Simulation summary

## orthorhombic ordered Cd0.6Hg0.4Se0.2Te0.8 (100) surface in Imm2, 9.1 Å film
DFT-PBEsol results
calculated smallest direct gap: 0.964 eV

## tetragonal Al2PdIr2FeTi2 in P-4m2, neutral iron-on-aluminum antisite defect (Fe_{Al}), 32-atom cell
DFT-r2SCAN results
density of states within about 0.4 eV of the Fermi level: 0.468 states/eV per atom
spin polarisation near the Fermi level: 12.35 %
net spin moment of the cell: 7.789 μB
largest spin moment on one atom: 3.313 μB